Formula  Symmetry  System  Functional  Mean outward shift of the defect site's first shell of neighbours [Å]  Largest shift of a host atom [Å]
Cs<sub>4</sub>Cu<sub>2</sub>SbBi  Amm2  neutral vacant Sb site (VSb), 32-atom cell  r²SCAN  -0.288  0.533